{"formula": "Sc4Se3STe2", "sg": "C2", "case": "+1% biaxial strain in the (010) plane", "xc": "optB88-vdW", "calculated direct gap E_g,dir [eV]": 1.026}
{"formula": "Ruddlesden–Popper K2SrTa2O7", "case": "at p = 9 GPa", "xc": "DSH", "calculated direct gap E_g,dir [eV]": 5.536}
{"formula": "CsKS", "sg": "P4/nmm", "xc": "HSE", "calculated direct gap E_g,dir [eV]": 3.272}
{"formula": "ZrTi2S2Se4", "sg": "C2", "xc": "HSE", "calculated direct gap E_g,dir [eV]": 1.151, "hole eff. mass (directional harmonic avg.) [m_e]": 0.283}
{"formula": "CdZn2Te3", "sg": "C2221", "xc": "DD-RSH-CAM", "calculated direct gap E_g,dir [eV]": 2.196}
{"formula": "LuIn2GaN4", "sg": "P3m1", "xc": "HSE", "calculated direct gap E_g,dir [eV]": 1.727}
{"formula": "CaInCl3", "sg": "Cmcm", "case": "using the CaInBr3 cell parameters", "xc": "HSE", "calculated direct gap E_g,dir [eV]": 4.244}
{"formula": "LiYS2", "sg": "P4/mmm", "xc": "GGA-PBEsol", "calculated direct gap E_g,dir [eV]": 0.307}